1. Ti-V-Ga compound TiV5Ga2 in P-4m2, no. 115: DFT (r2SCAN) electrons per atom (filled shells, Ga 4p) 2.8, band centre from the Fermi level (filled shells, Ga 4p) -2.79 eV
2. Ba-Al-Bi compound Ba3Al2Bi4 in C2/c, no. 15: r2SCAN+rVV10 electrons per atom (filled shells, Ba 5p) 6.0, band centre from the valence band top (filled shells, Ba 5p) -14.12 eV, electrons per atom (filled shells, Al 3p) 1.9, electrons per atom (filled shells, Bi 6s) 1.7, band centre from the valence band top (filled shells, Bi 6s) -10.63 eV, electrons per atom (filled shells, Bi 6p) 4.3
3. Sm-Mg-Co compound Sm4Mg3Co2 in P2/m, no. 10: DFT (r2SCAN) electrons per atom (filled shells, Sm 5d) 2.6, band centre from the Fermi level (filled shells, Sm 5d) -1.50 eV, electrons per atom (filled shells, Co 3d) 7.9, band centre from the Fermi level (filled shells, Co 3d) -1.93 eV
4. body-centered cubic Ag: DFT (r2SCAN) electrons per atom (filled shells, Ag 4d) 9.9, band centre from the Fermi level (filled shells, Ag 4d) -4.76 eV